Simulation summary

Formula  Space group  Theory  Calculated E_gap [eV]
Ti3Au3Zn3Al2Ga  P-1  GGA-PBEsol  0.00